We ran r2SCAN on Ta_Ni at the (110) APB in cubic nickel monoaluminide in Pm3̄m (shift vector 1/2[11̄1], laterally offset from the ideal fault structure) and found that its distance between tantalum and its closest atom, for Ta on the site nearest the fault plane is 2.538 Å, its net atomic charge of Ta from Bader analysis, far from the fault is -1.64 e, its Ta nearest-neighbour distance far from the fault plane is 2.603 Å and its relaxation volume Ω_rel in the bulk-like region distant from the fault is 12.2 Å³.
When W-site Ta impurity at the edge dislocation (b = 1/2⟨111⟩) in cubic tungsten in Im3̄m (b = 1/2⟨111⟩, line direction ⟨112⟩, slip plane (110), defect spacing of 7.7 Å along the line) is calculated with PBEsol, the distance between Ta and its closest neighboring atom at the core is 2.72 Å, the Loewdin partial charge of the tantalum atom at the dislocation core is 0.13 e, the distance of the lowest-energy site from the dislocation core centre is 1.7 Å and the excess Voronoi volume of its most stable site in the clean dislocation core is 16.7 %.
When interstitial Ta at the Frank partial of interstitial type in Si in Fd-3m (Burgers vector 1/3⟨111⟩, line along ⟨110⟩, fault plane (111), core structure: 5/7 ring, with every atom fourfold, one defect per 15.4 Å of line) is calculated with r2SCAN, the dNN(Ta), bulk, q = 0 is 2.45 Å, the Lowdin charge of Ta, bulk defect in charge state 0 is 0.03 e, the Hirshfeld moment on the Ta atom in the bulk crystal (q = 0) is 0.33 μ_B and the bulk defect relaxation volume (q = 0) is 6.5 Å³.
When substitutional Ta (Mo site) at the 1/2⟨111⟩ dislocation of screw character in cubic molybdenum in Im3̄m (b = 1/2⟨111⟩, line direction ⟨111⟩, defect spacing of 8.1 Å along the line) is calculated with PBEsol, the nearest-neighbor distance of Ta in the bulk is 2.73 Å and the q_Löwdin(Ta), bulk is 0.04 e.